Crystal & Symmetry & System & Theory & Remark & Result \\
\hline
P_Ti in a-Ti$_{42}$C$_{17}$N$_{41}$ & - & mean value over the sites sampled & RPBE on r²SCAN geometries & not checked against measurements; a learned potential made the glass; some hops differ from the host atom's; sites were chosen for an easy hop of the host's atom & energy gained on bringing a Ti vacancy from far away to a neighbouring site 0.56 eV; ΔQ relative to Ti self-diffusion (ΔE$_m$ − E$_b$, vacancy mechanism, E$_b$ > 0 for attraction) -0.07 eV \\
cubic BP & - & Y$_{B}$ & DFT-HSE06 & - & PL FWHM (300 K, electron capture, initial charge +1) 0.23 eV \\
CoSi & P2$_1$3, No. 198 & free-standing 0.65 nm diameter [100] nanowire, modeled as a periodic Co$_7$Si$_7$ cell of 14 atoms & DFT-r2SCAN & not checked against measurements; partly reconstructed from the ideal cut; magnetic here, unlike the bulk, perhaps spuriously & per-atom excess energy E$_{exc}$ vs. bulk (0 K) 0.934 eV atom⁻¹; excess energy per unit nominal surface area at 0 K 2.33 J/m^2 \\
non-crystalline In-Ga oxide of metal composition In:Ga = 1:1 & - & O atom (bonded to 1 In and 2 Ga; 3.98 Å from the defect) at interstitial H (charge -1; as a hydroxyl; nearest metals Ga at 2.4 Å, Ga at 2.5 Å, Ga at 2.5 Å, Ga at 2.8 Å and In at 2.9 Å) & DFT-r2SCAN & such values missed their lab check; a learned potential made the glass; it may ionize in a larger cell; metals trap two of the electrons, and in HSE06 such forms are almost never as stable as charge +1; includes a lasting rearrangement of the glass & oxygen-17 quadrupolar coupling C_Q 2.92 MHz; EFG asymmetry parameter η 0.45 \\
wurtzite AlN & P6$_3$mc, No. 186 & W$_{Al}$, charge state +1, 2 unpaired electrons, free-carrier scattering neglected, defect concentration 1 × 10²⁰ cm⁻³, directionally averaged & r²SCAN + T-matrix and Boltzmann transport & this method missed its lab check on dopants that give free carriers; the defect's scattering is probably a little low; leaves out scattering by the defect's spin or reorientation & phonon thermal conductivity at 300 K with defect-induced force-constant changes but no mass difference 204 W/(m K) \\
Al-doped rutile TiO$_2$ with 2 Al replacing Ti and 1 O vacancy per 16 formula units & - & lowest arrangement found, (110) film strained 50% of the way to the lattice of IrO2, space group Cm & r²SCAN+rVV10 & not checked against measurements; the rutile cell can't hold a distortion that may lower it; for one orientation of the dopants & energy of the strained cell relative to the stress-free cell 43.2 meV per formula unit; average in-plane stress (tensile positive) 5.7 GPa; basal-parameter misfit strain imposed on the film plane (+ tensile, − compressive) -1.03 %; c-parameter misfit strain imposed on the film plane (+ tensile, − compressive) 3.74 % \\
amorphous SiO$_2$ surface carrying 4.1 × 10¹⁴ OH/cm² & - & band of the O-H stretch of hydrogen-bonded OH bonded to Si (the lower in wavenumber of 2 such; one mode per cell) at the reacting site after the step O-H* + SiH3(NiPr2) → O-SiH3* + HNiPr2, 1.5 nm² per periodic cell & r²SCAN+rVV10 & such values missed their lab check in r2SCAN+rVV10; one small patch, and a learned potential made the glass; the product may have lower forms & harm. freq. 3435 cm^-1; harmonic wavenumber with deuterium substituted for hydrogen 2504 cm^-1 \\
aqueous half-reaction [VOF2(OH)(H2O)2] + H⁺ + e⁻ ⇌ [VOF2(H2O)3] & - & - & ωB97M-V/SMD//B3LYP-D4 with no outer waters & this method missed its lab check; the method's mean absolute error on like measurements is 0.49 V & standard reduction potential on the SHE scale 1.17 V \\